Computed values

formula & symmetry & case & method & DOS near E$_{F}$ (about ±0.4 eV) [states/eV per atom] \\
\hline
V$_{5}$RuGa$_{2}$ & #115 & substitutional niobium impurity at the vanadium site (site 1 of 2), 1-in-20 replacement & vdW-DF2 & 1.149 \\
CaLaPt$_{4}$ & #216 & - & OFR2 & 0.587 \\
Y$_{2}$AgCu$_{4}$Ga$_{3}$ & #21 & substitutional silicon impurity at the gallium site (4-fold site), 1-in-9 replacement & LDA & 0.525 \\
NbW$_{3}$S$_{2}$Se$_{6}$ & #44 & neutral selenium-on-tungsten antisite defect (next to 4 S and 2 Se), 24 atoms/cell & r²SCAN & 0.202 \\